Calculated properties

According to RPBE, Co2NiPtCu4 (P4mm, no. 99) ((1,1) superlattice) has a magnetic moment per atom of 0.52 μB/atom. When Ni (fcc, Fm-3m) is measured, the saturation moment per atom is 0.6 μB. At the PBEsol level, hcp nickel (P63/mmc, no. 194) (remark: doubtful) shows a magnetic moment per atom of 0.63 μB/atom.